Calculated properties

## ScSi in contact with CdZnTe$_2$ (001)
r²SCAN with HSE06 band edges results
remark: this method failed a lab check: a barrier's change between two contacts on one III–V crystal; this method failed a lab check: a barrier's change between two nitrides or other such compounds on Si or Ge
Schottky barrier height for electrons: 0.590 eV
Schottky barrier height for holes: 0.887 eV

## hexagonal BN (0001) on top of α-Mg$_3$Sb$_2$ (10$\bar{1}$1)
r²SCAN+rVV10 results
W$_{sep}$: 0.314 J/m²
shortest film–substrate distance: 2.57 Å
interface dipole barrier: -0.856 eV